Calculated properties

Compound  Space group  Case  Functional  Remark  Vacancy trapping energy of interstitial fluorine neglecting zero-point energy (positive when trapping is favorable) [eV]  Vacancy trap binding energy for the fluorine interstitial (attraction positive, r2SCAN ZPVE included) [eV]
Nb₄N₃ (niobium nitride)  I4/mmm  V_N–F complex, the lowest of the inequivalent N sites, F next to 6 Nb  r2SCAN+rVV10 on rescaled r2SCAN geometries  not checked against measurements; the lowest interstitial has a host atom off its site, which may take a high barrier to reach  0.98  0.98